DFT results

1. TaNi8 (I4/mmm): PBE maximum atomic magnetic moment μ_max 0.22 μB, saturation magnetization 0.14 T, absolute value of the spin polarization at E_F 45 %, energy of the lowest non-ferromagnetic order relative to the ferromagnetic state 1 meV per magnetic atom
2. Cs2PtC2 (P-3m1): r2SCAN density 5.51 g cm⁻³, energy relative to the most stable decomposition products -52 meV atom⁻¹, atomization energy per atom 4.63 eV/atom